tetragonal NbCo2Al (P4/mmm) by PET-OMat-S (machine-learned potential) (remark: without LO-TO splitting) -> highest phonon wavenumber at q = 0 (without LO–TO splitting) 335 cm^-1